Simulation summary

Crystal & Space group & System & Functional & Remark & Calculated smallest direct gap [eV] \\
\hline
In4GaAs3Sb2 & R3m & (11-20) surface, 6.6 Å film & HSE06 & - & 1.086 \\
monoclinic SnPbSSe & No. 11 & (010) surface, thickness t = 8.4 Å & PBEsol & - & 1.262 \\
Al4P3As & P3m1 & (11-20) surface, 5.8 Å film & HSE06 & - & 1.989 \\
Sn₂Sr₅ & - & (001) thin film, ≈8 Å thick, Sn → Pb substitution at the outermost Sn sites & PBEsol & doubtful: the gap is so narrow that the bands may be crossed or inverted & 0.032 \\
orthorhombic Mo₂SSe₃ & No. 26 & 2D form, 2-layer & HISS & - & 1.778 \\
hexagonal yttrium fluoroselenide (YSeF) & No. 194 & - & HSE06 & - & 2.676 \\
orthorhombic HC₂N₃ & No. 36 & - & HSE06 & - & 6.484 \\
rhombohedral Pb₅Se₂Te₃ & No. 166 & (11-20) surface, thickness t = 4.5 Å & PBEsol & - & 1.203 \\